Computed values

- the reaction RuHOF3* + H* → RuOF3* + H2* on Ru(0001): harmonic transition-state theory on r2SCAN+rVV10//rev-vdW-DF2 (remark: the same calculation in rev-vdW-DF2 missed its lab check on barriers; further bonds break past the saddle) log10 of the forward rate coefficient in s⁻¹ per surface site at 200 °C, for unit coverages of the reactants 4.9, log10 of the forward rate coefficient in s⁻¹ per surface site at 300 °C, for unit coverages of the reactants 6.6, log10 of the forward rate coefficient in s⁻¹ per surface site at 400 °C, for unit coverages of the reactants 7.8, base-10 logarithm of the per-site reverse rate constant in s⁻¹ at 300 °C and unit coverages 7.8